DFT results

## Sr4NiO6 (space group R-3c)
r²SCAN+U results
n-type DOS effective mass: 7.4 m0
effective density of states in the conduction band at room temperature: 5.1e+20 cm⁻³
energy difference between the first and second conduction bands: 0.00 eV
effective mass of holes: 6.1 m0
hole DOS effective mass: 11 m0
effective density of states at the valence band edge at room temperature: 9e+20 cm⁻³

## NaCdSb (space group Pnma)
r²SCAN+rVV10 results
n-type DOS effective mass: 0.30 m0
effective density of states in the conduction band at room temperature: 4.2e+18 cm⁻³
energy difference between the first and second conduction bands: 0.13 eV
effective mass of holes: 0.48 m0
hole DOS effective mass: 0.78 m0
effective density of states at the valence band edge at room temperature: 1.7e+19 cm⁻³

## BiXeF9 (space group P-1)
r²SCAN+rVV10 results
n-type DOS effective mass: 3.7 m0
effective density of states in the conduction band at room temperature: 1.8e+20 cm⁻³
energy difference between the first and second conduction bands: 0.24 eV
effective mass of holes: 18 m0
hole DOS effective mass: 17 m0
effective density of states at the valence band edge at room temperature: 1.8e+21 cm⁻³

## orthorhombic nickel arsenate
r²SCAN+U results
n-type DOS effective mass: 0.24 m0
effective density of states in the conduction band at room temperature: 3e+18 cm⁻³
energy offset of the next same-spin conduction band: 0.56 eV
ΔE from CBM to opposite-spin CBM: 0.08 eV
effective mass of holes: 2.5 m0
hole DOS effective mass: 1.7 m0

## Cu11Mg4O15 (space group Pm)
r²SCAN results
n-type DOS effective mass: 6.4 m0
effective density of states in the conduction band at room temperature: 4e+20 cm⁻³
energy offset of the next same-spin conduction band: 0.01 eV
effective mass of holes: 3.1 m0
hole DOS effective mass: 4.9 m0
effective density of states at the valence band edge at room temperature: 2.8e+20 cm⁻³

## Sr2GaCmO5 (space group Fmmm)
r²SCAN results
n-type DOS effective mass: 0.45 m0
effective density of states in the conduction band at room temperature: 7.5e+18 cm⁻³
energy offset of the next same-spin conduction band: 0.19 eV
effective mass of holes: 2.4 m0
hole DOS effective mass: 5.3 m0
effective density of states at the valence band edge at room temperature: 3.1e+20 cm⁻³

## ordered Cs0.5Rb0.375Na0.125F (space group R-3m)
r²SCAN results
n-type DOS effective mass: 0.46 m0
effective density of states in the conduction band at room temperature: 7.7e+18 cm⁻³
energy difference between the first and second conduction bands: 0.19 eV
effective mass of holes: 4.1 m0
hole DOS effective mass: 13 m0
effective density of states at the valence band edge at room temperature: 1.2e+21 cm⁻³

## BaLaAgSe3 (space group Cmcm)
r²SCAN+rVV10 results
n-type DOS effective mass: 0.82 m0
effective density of states in the conduction band at room temperature: 1.9e+19 cm⁻³
energy difference between the first and second conduction bands: 0.31 eV
effective mass of holes: 0.98 m0
hole DOS effective mass: 1.1 m0
effective density of states at the valence band edge at room temperature: 2.9e+19 cm⁻³

## AcMgReO6 (space group P312)
r²SCAN results
n-type DOS effective mass: 1.3 m0
effective density of states in the conduction band at room temperature: 3.5e+19 cm⁻³
energy difference between the first and second conduction bands: 0.40 eV
effective mass of holes: 3.1 m0
hole DOS effective mass: 8.4 m0
effective density of states at the valence band edge at room temperature: 6.1e+20 cm⁻³

## Li2BaGeTeSe3 (space group Cm)
r²SCAN+rVV10 results
n-type DOS effective mass: 0.38 m0
effective density of states in the conduction band at room temperature: 6e+18 cm⁻³
energy difference between the first and second conduction bands: 2.41 eV
effective mass of holes: 0.75 m0
hole DOS effective mass: 0.79 m0
effective density of states at the valence band edge at room temperature: 1.7e+19 cm⁻³

## Cs3TlF6 (space group I4/mmm)
r²SCAN results
n-type DOS effective mass: 0.67 m0
effective density of states in the conduction band at room temperature: 1.4e+19 cm⁻³
energy difference between the first and second conduction bands: 2.62 eV
effective mass of holes: 1.6 m0
hole DOS effective mass: 4.2 m0
effective density of states at the valence band edge at room temperature: 2.2e+20 cm⁻³

## Mg2Ni3O8 (space group P63mc)
r²SCAN+U results
n-type DOS effective mass: 3.4 m0
effective density of states in the conduction band at room temperature: 1.6e+20 cm⁻³
energy difference between the first and second conduction bands: 0.02 eV
effective mass of holes: 3.7 m0
hole DOS effective mass: 5.6 m0
effective density of states at the valence band edge at room temperature: 3.3e+20 cm⁻³

## 6H hexagonal perovskite rubidium magnesium chloride
r²SCAN+rVV10 results
n-type DOS effective mass: 0.44 m0
effective density of states in the conduction band at room temperature: 7.4e+18 cm⁻³
energy difference between the first and second conduction bands: 0.09 eV
effective mass of holes: 2.3 m0
hole DOS effective mass: 2.0 m0
effective density of states at the valence band edge at room temperature: 7.1e+19 cm⁻³

## ordered CuGa0.75Al0.25Se2 (space group P1)
r²SCAN results
n-type DOS effective mass: 0.11 m0
effective density of states in the conduction band at room temperature: 8.8e+17 cm⁻³
energy difference between the first and second conduction bands: 1.29 eV
effective mass of holes: 0.71 m0
hole DOS effective mass: 0.80 m0
effective density of states at the valence band edge at room temperature: 1.8e+19 cm⁻³

## InNb3O9 (space group P21)
r²SCAN results
n-type DOS effective mass: 1.3 m0
effective density of states in the conduction band at room temperature: 3.5e+19 cm⁻³
energy difference between the first and second conduction bands: 0.29 eV
effective mass of holes: 5.3 m0
hole DOS effective mass: 10 m0
effective density of states at the valence band edge at room temperature: 8.3e+20 cm⁻³

## KGeH3 (potassium germyl) (space group P21/m)
r²SCAN results
n-type DOS effective mass: 0.72 m0
effective density of states in the conduction band at room temperature: 1.5e+19 cm⁻³
energy difference between the first and second conduction bands: 0.61 eV
effective mass of holes: 1.3 m0
hole DOS effective mass: 1.5 m0
effective density of states at the valence band edge at room temperature: 4.4e+19 cm⁻³

## NaLi2CuS2 (space group Ibam)
r²SCAN results
n-type DOS effective mass: 0.51 m0
effective density of states in the conduction band at room temperature: 9e+18 cm⁻³
energy difference between the first and second conduction bands: 0.38 eV
effective mass of holes: 1.5 m0
hole DOS effective mass: 1.6 m0
effective density of states at the valence band edge at room temperature: 5.2e+19 cm⁻³

## AuPaBr6 (space group P-1)
r²SCAN+rVV10 results
n-type DOS effective mass: 19 m0
effective density of states in the conduction band at room temperature: 2.1e+21 cm⁻³
energy difference between the first and second conduction bands: 0.17 eV
effective mass of holes: 2.2 m0
hole DOS effective mass: 5.2 m0
effective density of states at the valence band edge at room temperature: 3e+20 cm⁻³

## C14H16S4 (space group P-1)
r²SCAN+rVV10 results
n-type DOS effective mass: 5.5 m0
effective density of states in the conduction band at room temperature: 3.2e+20 cm⁻³
energy difference between the first and second conduction bands: 0.09 eV
effective mass of holes: 3.0 m0
hole DOS effective mass: 3.4 m0
effective density of states at the valence band edge at room temperature: 1.6e+20 cm⁻³

## V2O3(SeO3)2 (space group P21/c)
r²SCAN results
n-type DOS effective mass: 9.5 m0
effective density of states in the conduction band at room temperature: 7.4e+20 cm⁻³
energy difference between the first and second conduction bands: 0.00 eV
effective mass of holes: 3.4 m0
hole DOS effective mass: 4.2 m0
effective density of states at the valence band edge at room temperature: 2.2e+20 cm⁻³

## C13H16O5 (space group C2)
r²SCAN+rVV10 results
n-type DOS effective mass: 6.0 m0
effective density of states in the conduction band at room temperature: 3.7e+20 cm⁻³
energy difference between the first and second conduction bands: 0.10 eV
effective mass of holes: 8.9 m0
hole DOS effective mass: 7.3 m0
effective density of states at the valence band edge at room temperature: 4.9e+20 cm⁻³

## FrYMnSe3 (space group Cmcm)
r²SCAN+rVV10 results
n-type DOS effective mass: 4.0 m0
effective density of states in the conduction band at room temperature: 2e+20 cm⁻³
energy offset of the next same-spin conduction band: 0.02 eV
effective mass of holes: 3.8 m0
hole DOS effective mass: 7.3 m0
effective density of states at the valence band edge at room temperature: 5e+20 cm⁻³

## Sr2YCu2FeO7 (space group Ima2)
r²SCAN+U results
n-type DOS effective mass: 2.4 m0
effective density of states in the conduction band at room temperature: 9.1e+19 cm⁻³
energy offset of the next same-spin conduction band: 0.00 eV
effective mass of holes: 0.60 m0
hole DOS effective mass: 2.4 m0
effective density of states at the valence band edge at room temperature: 9.1e+19 cm⁻³

## FePO4 (iron phosphate) (space group P6422)
r²SCAN+U results
n-type DOS effective mass: 17 m0
effective density of states in the conduction band at room temperature: 1.8e+21 cm⁻³
energy offset of the next same-spin conduction band: 0.00 eV
effective mass of holes: 2.8 m0
hole DOS effective mass: 2.1 m0
effective density of states at the valence band edge at room temperature: 7.9e+19 cm⁻³

## C9H6O7Sr (space group P-1)
r²SCAN+rVV10 results
n-type DOS effective mass: 7.7 m0
effective density of states in the conduction band at room temperature: 5.4e+20 cm⁻³
energy difference between the first and second conduction bands: 0.11 eV
effective mass of holes: 5.0 m0
hole DOS effective mass: 5.8 m0
effective density of states at the valence band edge at room temperature: 3.5e+20 cm⁻³

## K4UPu3O12 (space group Immm)
r²SCAN results
n-type DOS effective mass: 1.7 m0
effective density of states in the conduction band at room temperature: 5.4e+19 cm⁻³
energy offset of the next same-spin conduction band: 0.18 eV
ΔE from CBM to opposite-spin CBM: 0.60 eV
effective mass of holes: 4.0 m0
hole DOS effective mass: 3.5 m0

## LiNbO3-type LiUO3
r²SCAN+U results
n-type DOS effective mass: 4.3 m0
effective density of states in the conduction band at room temperature: 2.2e+20 cm⁻³
energy offset of the next same-spin conduction band: 0.02 eV
hole DOS effective mass: 43 m0
effective density of states at the valence band edge at room temperature: 7e+21 cm⁻³
splitting between the top valence band and the next same-spin band: 1.11 eV

## PdSBrCl (space group P-1)
r²SCAN+rVV10 results
n-type DOS effective mass: 3.4 m0
effective density of states in the conduction band at room temperature: 1.6e+20 cm⁻³
energy difference between the first and second conduction bands: 0.00 eV
effective mass of holes: 2.5 m0
hole DOS effective mass: 5.1 m0
effective density of states at the valence band edge at room temperature: 2.9e+20 cm⁻³

## Gd3VO7 (space group C2221)
r²SCAN results
n-type DOS effective mass: 2.2 m0
effective density of states in the conduction band at room temperature: 8.4e+19 cm⁻³
energy offset of the next same-spin conduction band: 0.10 eV
effective mass of holes: 2.2 m0
hole DOS effective mass: 2.3 m0
effective density of states at the valence band edge at room temperature: 8.8e+19 cm⁻³

## NaSrI3 (space group P-6)
r²SCAN+rVV10 results
n-type DOS effective mass: 1.9 m0
effective density of states in the conduction band at room temperature: 6.7e+19 cm⁻³
energy difference between the first and second conduction bands: 0.60 eV
effective mass of holes: 1.9 m0
hole DOS effective mass: 2.9 m0
effective density of states at the valence band edge at room temperature: 1.2e+20 cm⁻³

## Rb3TlCe2Se6 (space group C2/m)
r²SCAN+rVV10 results
n-type DOS effective mass: 26 m0
effective density of states in the conduction band at room temperature: 3.2e+21 cm⁻³
energy difference between the first and second conduction bands: 0.00 eV
effective mass of holes: 3.5 m0
hole DOS effective mass: 4.8 m0
effective density of states at the valence band edge at room temperature: 2.6e+20 cm⁻³

## LiCrCl4 (space group Imma)
r²SCAN+U results
n-type DOS effective mass: 4.6 m0
effective density of states in the conduction band at room temperature: 2.5e+20 cm⁻³
energy offset of the next same-spin conduction band: 0.00 eV
effective mass of holes: 2.5 m0
hole DOS effective mass: 6.6 m0
effective density of states at the valence band edge at room temperature: 4.3e+20 cm⁻³